| Formula | System | Functional | Remark | Result |
|---|---|---|---|---|
| substrate-free Hf$_{0.5}$Zr$_{0.5}$O$_{2}$ film 8 cation layers thick, cut parallel to the (011) plane of the antipolar Pbca crystal | hkl relative to a 10.0 Å × 5.2 Å × 5.1 Å cell, alternating Hf and Zr cation planes, each surface covered with 6 H$_{2}$O per 73 Å² cell | r2SCAN+rVV10 | not checked against measurements; some molecules are loosely bound and turn easily; sensitive to the arrangement of H; the k-mesh can miss a band edge | bulk-referenced EA on the higher-vacuum-level side of the slab 1.67 eV; electron affinity χ of the lower-E$_{vac}$ face, referenced to the bulk conduction band minimum 1.55 eV |
| a free-standing (101) film of 8 cation layers cut from polar orthorhombic (Pca21) ZrO2 | polar axis c, with 5 H2O taken up on each face per 37 Å² cell | one-shot HSE06 on r2SCAN+rVV10 orbitals and geometries | not checked against measurements; it may have no barrier to the lower form; some molecules are loosely bound and turn easily; sensitive to the arrangement of H; only metastable; the k-mesh can miss a band edge | bulk-based EA of the positively polarized surface 0.04 eV |
| a free-standing (100) film of 8 cation layers cut from tetragonal (P42/nmc) HfO2 | indexed on a 3.6 × 3.6 × 5.2 Å cell, with 4 H2O taken up on each face per 37 Å² cell | one-shot HSE06 on r2SCAN+rVV10 orbitals and geometries | not checked against measurements; it may have no barrier to the lower form; some molecules are loosely bound and turn easily; sensitive to the arrangement of H; only metastable; the k-mesh can miss a band edge | electron affinity χ of the lower-E$_{vac}$ face, referenced to the bulk conduction band minimum 1.68 eV |
| a free-standing (001) film of 10 cation layers cut from rutile (P42/mnm) TiO2 | 2×2 cell, with 4 × (O replaced by 2 F) on each face per 84 Å² cell | one-shot HSE06 on r2SCAN+rVV10 orbitals and geometries | not checked against measurements; one-shot gaps come out too wide in this compound; the k-mesh can miss a band edge | electron affinity referenced to the mean vacuum level of the two surfaces 5.35 eV; theoretical band-gap energy (counting any surface states) 4.1 eV |